Simulation summary

Within r2SCAN+rVV10, the reaction Si-CH3 + HF → Si-F + CH4 of one molecule with one Si-CH3 bond in Si27C18O45H54 model of porous organosilicate glass (SiCOH) with two methyls for every three silicon atoms (at one 1.84 Å bond picked as typical, with the attacked Si bonded to 3 O and 1 C, and the leaving C to 3 H and 1 Si at angles of 111°, 111° and 111° to the bond, at the transition state) (remark: the glass is a bond-switching model) is found to have an imaginary wavenumber with the rest of the glass held still of 607 cm-1, a distance from the attacked Si to the leaving C of 2.10 Å, a distance from the attacked Si to the molecule's F of 2.03 Å, a distance from the molecule's F to the transferred H of 1.27 Å and a distance from the leaving C to the transferred H of 1.27 Å.